crystal & symmetry & case & measured & theory & remark & result \\
\hline
monoclinic BiCoZr$_{3}$ & P2$_{1}$/m & (1 0 0) facet, 13.5 Å film & - & GGA-PBEsol & - & density of states within about 0.2 eV of the Fermi level 0.938 states/eV per atom \\
monoclinic Ag$_{2}$BeSiTe$_{2}$Se$_{2}$ & C2 & - & - & HSE & - & theoretical band gap 2.12 eV \\
triclinic Pt$_{4}$S$_{2}$Se$_{3}$Te$_{3}$ & P1 & neutral Te-on-Pt antisite defect (Te$_\text{Pt}$) (next to 2 S and 4 Te), 24-atom cell & - & LDA & - & density of states within about 0.4 eV of the Fermi level 0.321 states/eV per atom \\
cubic zinc telluride & F$\bar{4}$3m & (1 1 0) facet, 12.8 Å film & surface energy 0.56 J/m² ((110) face, fracture energy, fracture experiments) & r²SCAN & - & surface energy 0.32 J/m² \\
tetragonal InAu$_{4}$Sc$_{5}$ & P4/mmm & - & - & GGA-PBEsol & - & density of states within about 0.2 eV of the Fermi level 0.789 states/eV per atom \\
tetragonal Fe$_{3}$Mn & P4/mmm & - & - & PBEsol+DMFT & - & largest lasting moment of a d shell in the paramagnet 1.781 μB; largest instantaneous moment of a d shell 2.594 μB \\
tetragonal Rh$_{2}$Ru & I4/mmm & neutral Rh vacancy (V$_\text{Rh}$), 27-atom cell, Ru-rich & - & MS2 & doubtful: it includes the strain energy of another functional's geometry & formation energy 3.03 eV \\
orthorhombic Co$_{4}$TaHf$_{2}$Ge$_{2}$Si$_{2}$ & Imm2 & - & - & r²SCAN & - & density 10.73 g/cm³; mean distance to the nearest neighbour 2.418 Å; lattice constant a 3.726 Å; lattice constant b 6.449 Å; lattice constant c 12.56 Å; mean distance from Ta to its 6 nearest neighbours 2.702 Å \\
hexagonal Nb$_{4}$B$_{2}$SnGe & P$\bar{6}$m2 & (11$\bar{2}$0) facet, 6.5 Å film & - & PET-OMat-S (machine-learned potential) & - & surface energy 2.28 J/m² \\
hexagonal titanium orthosilicate & P6$_{3}$mc & neutral Cu interstitial defect (Cu$_\text{i}$), 36-atom cell & - & r²SCAN & - & largest shift of a host atom 0.108 Å \\
RuNi5 & Pmmn & (010) surface, 11.2 Å film & - & GGA-PBEsol & - & surface energy 2.53 J/m² \\
La2Pd3AuAs4 & P-4m2 & neutral La vacancy, 30-atom cell & - & HSE12s & - & density of states within about 0.4 eV of the Fermi level 0.309 states/eV per atom \\
hexagonal AuTa$_{4}$C$_{3}$ & P6$_{3}$/mmc & - & - & GGA-PBEsol & - & elastic constant C33 437.3 GPa; elastic constant C44 106.9 GPa; Poisson's ratio (Hill average) 0.303 \\
orthorhombic GeSi$_{8}$C$_{3}$ & Pmm2 & neutral C vacancy (V$_\text{C}$) (next to 2 C), 48-atom cell & - & LDA & - & density of states within about 0.4 eV of the Fermi level 0.257 states/eV per atom \\
hexagonal Ru$_{6}$MgAs$_{4}$ & P$\bar{6}$m2 & Fe replacing Ru (Fe$_\text{Ru}$) (4-fold site), 1 in 18 & - & r²SCAN & - & lattice constant a 7.192 Å; lattice constant c 3.664 Å; mean distance from the doped site to its 4 nearest neighbours 2.367 Å; change in volume per atom -0.774 % \\
stannite Cu2CdSiTe4 & I-42m & Pd substituting for Cu, 1 in 8 & - & TM & doubtful: it includes the strain energy of another functional's geometry & substitution energy 0.33 eV \\
monoclinic Sc$_{4}$STe$_{5}$ & C2/m & (1 0 0) facet, 8.4 Å film & - & GGA-PBEsol & - & density of states within about 0.2 eV of the Fermi level 0.234 states/eV per atom \\
tetragonal MoW$_{4}$Nb$_{3}$ & P4mm & - & - & GGA-PBEsol & - & lowest optical phonon at the zone centre (negative if imaginary) 63.02 cm⁻¹ \\
rhombohedral AlRu$_{4}$Hf$_{3}$ & R$\bar{3}$m & - & - & rMS-RPBEl & - & density of states within about 0.4 eV of the Fermi level 0.392 states/eV per atom \\
rhombohedral SnPb$_{4}$S$_{4}$Te & R3m & (11$\bar{2}$0) facet, 6.3 Å film & - & GGA-PBEsol & doubtful: the cells may differ in a second way, such as a distortion that only some of them made, so their differences needn't come from the stated change & surface energy 0.49 J/m² \\
monoclinic ZnBeSi$_{2}$As$_{4}$ & C2 & - & - & PET-MAD-S 1.6 (machine-learned potential) & - & volume 20.2 Å³ per atom \\
orthorhombic FeNb$_{2}$Ta$_{3}$ & Cmmm & - & - & r²SCAN & - & lattice constant a 4.548 Å; lattice constant b 13.68 Å; lattice constant c 3.256 Å \\
orthorhombic Y$_{2}$CaO$_{4}$ & Cmcm & - & - & HSE & - & theoretical widest gap near the Fermi level 4.766 eV; theoretical gap between filled and empty levels 4.766 eV \\
monoclinic GaSrF$_{5}$ & C2/c & - & - & SevenNet-l3i5 (machine-learned potential) & - & shear modulus (Hill average) 25.29 GPa; Young's modulus (Hill average) 67.59 GPa; Poisson's ratio (Hill average) 0.336; longitudinal speed of sound in a polycrystal 5.261 km/s; transverse speed of sound in a polycrystal 2.614 km/s; elastic Debye temperature 345.4 K \\